According to DFT (PBEsol), Mg_6 cluster adsorbed on bare tetragonal W2N(001) adopting the β-Mo2N structure (no reaction with the surface) (remark: the same calculation in r2SCAN+rVV10 missed its lab check; a larger cell may hold a lower, longer shape; the surface is metastable, as it has a lower form) has a flat-lying to heaped or upright conversion energy of 1.37 eV. At the transition-state theory on r2SCAN+rVV10 with PBEsol's prefactor level, a single Mn atom adsorbed at a close-packed step of Rh(100) (remark: this method missed its lab check on barriers; the program warned about an electronic state; the slab's magnetism may be an artefact) shows a hop frequency per pathway on the terrace at 25 °C of 34 s⁻¹, a hop frequency per pathway on the terrace at 100 °C of 5500 s⁻¹, a hop frequency per pathway on the terrace at 250 °C of 1.9e+06 s⁻¹ and a hop frequency per pathway on the terrace at 400 °C of 4.6e+07 s⁻¹. At the HISS level, a vacancy of Al in rhombohedral LaAlO3 (R-3c) (net spin 3 μB at charge +2 and 2 μB at charge +1) (remark: the same atoms are lower as another defect; the spin is unsure; this method missed its lab check) shows a (2+/+) thermodynamic transition level above the valence band edge of 1.07 eV and a (2+/+) thermodynamic transition level below the conduction band edge of 5.09 eV. According to r2SCAN molecular dynamics, the recoil ejection of OH from the surface of initially clean a-HfO2 carrying 2.5 HF per square nanometre (8.592 eV of recoil energy imparted along the outward normal to the entire OH moiety, attached via 3 O–Hf bonds with its O lying 1.76 Å beneath the topmost atom, 1.19 nm² simulation cell, 0 K, single run) (remark: a learned potential made the glass) has an OH restoring force (t = 5.58 fs) of 3.60 eV/Å, an OH restoring force (t = 11.76 fs) of 4.00 eV/Å, an OH restoring force (t = 19.24 fs) of 2.91 eV/Å, an OH restoring force (t = 27.98 fs) of 1.83 eV/Å, an OH restoring force (t = 36.98 fs) of 0.90 eV/Å and an OH restoring force (t = 48.85 fs) of 0.44 eV/Å. According to transition-state theory with Eckart tunneling on PBE0-D3(BJ)//ωB97X-D3(BJ), the gas-phase abstraction Rh(MeCp)(chd) + Cl → Rh(cyclo[C(CH2)CHCHCHCH])(chd) + HCl (chd: 1,3-cyclohexadiene) (remark: not checked against measurements; in ωB97M-V at 300 °C it's limited by collisions, so only an upper bound; a lower saddle may exist; overstated, as the saddle lies below the reactants; the pair may be trapped as a complex) has a log10 of the high-pressure-limit rate constant (cm³ molecule⁻¹ s⁻¹) at 100 °C of -9.4, a log10 of the high-pressure-limit rate constant (cm³ molecule⁻¹ s⁻¹) at 200 °C of -9.4, a log10 of the high-pressure-limit rate constant (cm³ molecule⁻¹ s⁻¹) at 300 °C of -9.3 and a log10 of the high-pressure-limit rate constant (cm³ molecule⁻¹ s⁻¹) at 400 °C of -9.3. At the LAK on r2SCAN geometries level, an O atom (bonded to 1 Ga and 2 Zn; 2.68 Å from the defect) at interstitial H (charge -1; as H on metal; nearest metals Zn at 1.6 Å, Ga at 2.6 Å, Zn at 2.7 Å, Zn at 3.0 Å and Ga at 3.0 Å) in amorphous Ga-Zn-O with Ga:Zn = 1:5 (remark: such values missed their lab check; a learned potential made the glass; usually not the lowest form at this charge; includes a lasting rearrangement of the glass) shows a nuclear quadrupole coupling constant C_Q of ¹⁷O of 4.87 MHz. At the r2SCAN+rVV10//rev-vdW-DF2 level, CH3C(CH3)NCH on Al-terminated NiAl(100) (remark: the same calculation in rev-vdW-DF2 missed its lab check) shows a ΔEf (vs. CH4(g), NH3(g), H2(g)) of 3.12 eV. At the HSE06 hybrid DFT level, Mg_B–Si_B in h-BN (at the measured lattice, charge +1, spin 1/2, about C1 symmetry, nucleus: B with 3 N at 1.44 to 1.45 Å, 1.44 Å from the atom with the most spin) (remark: in a test radical the isotropic part was over 25% off the all-electron value) shows an A(¹¹B) principal value (smallest in magnitude) of -5.72 MHz, an intermediate-magnitude principal value of the ¹¹B hyperfine tensor of -19.4 MHz, a largest-magnitude principal value of the ¹¹B hyperfine tensor of -22.5 MHz and a core spin-polarisation contribution to the ¹¹B Fermi contact term of 0.57 MHz. According to ωB97M-V//r2SCAN+rVV10, the reaction Zr(acnac)* + F* + Hacnac(g) → Zr(acnac)2* + HF(g) (acnac = 4-iminopent-2-en-2-olate) at a top Zr atom (originally bonded to 6 F; already out on the surface, 6.4 Å from its lattice site) on fluorinated (-111) surface of monoclinic ZrO2 with 18.0 F atoms per nm² (with surface reconstruction, 1.33 nm² surface cell) (remark: not checked against measurements; includes a rearrangement of the surface; the surface has many rebuilt forms, and lower ones may exist; the surface is metastable, as it has a lower form) has a reaction energy of the ligand's uptake of -0.70 eV. At the LAK on r2SCAN geometries level, the O atom (of those within 4 Å) whose 1s level changes most at an O vacancy holding two H (charge 0) in amorphous mixed oxide of indium, gallium and zinc in the atomic proportions 2:3:1 (remark: such values missed their lab check; a learned potential made the glass; some sites include a lasting rearrangement of the glass) shows a mean abs(C_Q) of ¹⁷O over 8 sites of 3.72 MHz, a minimum magnitude of the ¹⁷O quadrupolar coupling constant C_Q over 8 sites of 1.82 MHz, a highest absolute value of C_Q(¹⁷O) across 8 sites of 5.32 MHz and a spread (1 s.d.) in the absolute value of the nuclear quadrupole coupling constant C_Q of ¹⁷O among 8 sites of 1.21 MHz. At the r2SCAN + T-matrix and Boltzmann transport level, Ni_i in α-Al2O3 (electrically neutral, 1x10^20 defects/cc) (remark: this method missed its lab check) shows a ⟨τph-def⁻¹⟩ at 2 THz of 59 ns⁻¹, a ⟨τph-def⁻¹⟩ at 3 THz of 20 ns⁻¹, a ⟨τph-def⁻¹⟩ at 4 THz of 190 ns⁻¹, a ⟨τph-def⁻¹⟩ at 6 THz of 160 ns⁻¹, a ⟨τph-def⁻¹⟩ at 8 THz of 150 ns⁻¹ and a ⟨τph-def⁻¹⟩ at 12 THz of 170 ns⁻¹. According to HSE06 on r2SCAN geometries, Cu-on-In substitution at the P-core perfect 60° dislocation of InP (F-43m, no. 216) (Burgers vector 1/2⟨110⟩, line along ⟨110⟩, glide plane (111), core structure: glide set, with a 5/7 ring and a single period, one defect per 16.7 Å of line) (remark: not checked against measurements; includes the potential of a charged line, which depends on the cell) has a core-site defect level (+2/0) above bulk Ev of 1.09 eV. According to HSE06 ΔSCF on r2SCAN+rVV10 geometries, an O atom (in CH3O2; bonded to H and C) of reacted HCOOH (turned into CH3O2 (with H from the slab, on Si)) on Si(110) with a full monolayer of H, one bound to each top Si atom (surface concentration Γ = 0.80 nm⁻²) (remark: other products may be lower) has an O 1s BE (vs. E_vac of the adsorbate-free surface, one-point calibration to experiment) of 537.77 eV. According to transition-state theory on r2SCAN+rVV10, the reaction Si-C + HCl → Si-Cl + H-C of one molecule with one Si-C bond in SiOCN (amorphous, 11 at% H, model formula Si40O40N18C10H14) (single typical site, bond length 2.02 Å, target Si coordination: 2 O and 2 C, leaving C coordination: 4 Si, angles to the bond at C: 100°, 110°, 122°) (remark: not checked against measurements; the glass is a bond-switching model; other bonds change too; may be several orders of magnitude too high; the highest of 2 saddles; no tunnelling or back reaction) has a base-10 logarithm of the unimolecular rate constant in s⁻¹ for reaction of the pre-reactive complex at 25 °C of -25.3 and a log10 of the number of reactions per bond per second at 25 °C when equilibrated with the gas at 1 bar of -26.1. At the PBEsol on HSE06 geometries level, N on O's site with added H (charge +5; spin moment 1 μB; 0.9 Å into the amorphous InGaZnO4 from the interface; nearest its centre are Zn at 1.9 Å, O at 2.2 Å and Ga at 2.4 Å) in a stack of amorphous SiO2 on amorphous InGaZnO4 (model 2) (remark: atoms' shifts narrowly missed their lab check; one small model of the interface; includes a wider rearrangement of the stack; an unsure alignment; atoms move off their sites) shows a defect-induced initial-state Zn 2p core-level shift for one atom 1.9 Å from the defect center of 1.35 eV, a defect-induced initial-state O 1s core-level shift for one atom 2.2 Å from the defect center of 2.79 eV, a defect-induced initial-state Ga 2p core-level shift for one atom 2.4 Å from the defect center of 1.30 eV, a defect-induced initial-state O 1s core-level shift for one atom 2.6 Å from the defect center of 2.20 eV, a defect-induced initial-state Si 2p core-level shift for one atom 2.8 Å from the defect center of 1.29 eV and a defect-induced initial-state O 1s core-level shift for one atom 2.9 Å from the defect center of 3.36 eV. At the LDA on r2SCAN+rVV10 geometries level, a free-standing (110) film of 4 cation layers cut from α-PbO2-type (Pbcn) TiO2 (indexed on a 4.5 × 5.5 × 4.9 Å cell, with 2 HF taken up on each face per 35 Å² cell) (remark: not checked against measurements) shows a γ_surf (mean of both faces, relative to the crystal and free HF at 0 K) of -0.6 J/m² and a reaction energy per HF taken up by the bare film (negative if exothermic) of -1.920 eV. At the r2SCAN meta-GGA level, an O atom (bonded to 1 Ga and 2 Zn; 2.94 Å from the defect) at an O vacancy (charge 0; the missing O was bonded to 2 Ga and 1 Zn; nearest metals Ga at 1.0 Å, Ga at 2.0 Å, Zn at 2.4 Å, Zn at 3.1 Å and Zn at 3.6 Å) in amorphous mixed oxide of indium, gallium and zinc in the atomic proportions 1:3:6 (remark: such values missed their lab check; a learned potential made the glass) shows a nuclear quadrupole coupling constant C_Q of ¹⁷O of 4.67 MHz and an electric field gradient asymmetry parameter of 0.58. According to r2SCAN meta-GGA, a Ga atom (bonded to 4 O; 3.64 Å from the defect) at interstitial H (charge -1; as H on metal; nearest metals Zn at 1.6 Å, Zn at 1.7 Å, Ga at 2.8 Å, Ga at 3.3 Å and Zn at 3.4 Å) in amorphous Ga-Zn oxide (Ga:Zn = 1:1) (remark: not checked against measurements; a learned potential made the glass; usually not the lowest form at this charge; includes a lasting rearrangement of the glass; without the cell's charged background, about 0.2 eV higher per unit of positive charge; with the core hole its sign may differ) has an initial-state Ga 1s core-level shift (CLS) from the mean Ga binding energy in the defect-free film of 0.03 eV and an initial-state ΔBE(Ga 1s) vs. the same atom without the defect of 0.06 eV. At the RPBE//r2SCAN+rVV10 level, the ligand transfer F* + HCl → Cl* + HF, which hands Cl to a top Y atom (originally bonded to 8 F) on YF3(010) facet (lateral cell area of 1.66 nm²) (remark: not checked against measurements) shows an adsorption energy E_ads prior to reaction, with negative values for exothermic adsorption of 0.05 eV, a reaction energy ΔE = E(separated products) − E(separated reactants) of 0.31 eV, a reaction energy before product desorption, relative to the separated reactants of 0.30 eV and an E_des(product) of 0.01 eV. According to r2SCAN meta-GGA, a Zn atom (bonded to 4 O; to 5 O without the defect; 2.22 Å from the defect) at an O vacancy (charge 0; the missing O was bonded to 2 In and 1 Zn; nearest metals In at 1.2 Å, In at 2.1 Å, Zn at 2.2 Å, Zn at 3.1 Å and In at 3.4 Å) in amorphous In-Zn-O with In:Zn = 5:1 (remark: such values missed their lab check; a learned potential made the glass) has a ⁶⁷Zn NMR quadrupolar coupling parameter C_Q of 31.1 MHz and an electric field gradient asymmetry parameter of 0.69. At the r2SCAN+rVV10 level, a wurtzite-phase Ga0.67Sc0.33N(0001) layer between two silver (111) contacts held at the same potential (8 cation layers, ordered zigzag chains of the minority cation, mismatch taken up by straining the fcc Ag, abrupt interfaces, no domain walls) (remark: the same calculation in HSE06 missed its lab check) shows an EC − EF at the interface that the polarisation points away from of 2.42 eV, an electron Schottky barrier height with polarization pointing toward the interface of 1.64 eV, a hole Schottky barrier height with polarization pointing away from the interface of 1.02 eV and a p-type SBH (polarization into the interface) of 1.81 eV. According to binary-encounter-Bethe (BEB) theory on Hartree-Fock orbitals with an ωB97M-V threshold, gaseous Ti(OMe)4(SMe2) (name: (dimethyl sulfide)tetramethoxotitanium) (remark: not checked against measurements) has a peak total electron-impact ionisation cross-section of 29.5 Å² and an electron energy E_max at peak ionization cross section of 82 eV. According to rev-vdW-DF2, the ZrI2–I bond-breaking step ZrI3* → ZrI2* + I* on Al-terminated D023-ZrAl3(110) (remark: this method missed its lab check) has an activation barrier relative to the adsorbed reactant of 0.20 eV. According to r2SCAN ΔSCF on r2SCAN+rVV10 geometries, a Cl atom (bonded to Ge of the surface) of reacted ClF3 (split into Cl (on Ge) and 3 × F (on Si)) on Si0.5Ge0.5(100)-p(2×2) (clean, asymmetric-dimer model) (surface concentration Γ = 0.82 nm⁻²) (remark: one random arrangement of the alloy; other products may be lower) has a Cl 2p3/2 BE (vs. E_vac of the adsorbate-free surface, one-point calibration to experiment) of 203.24 eV.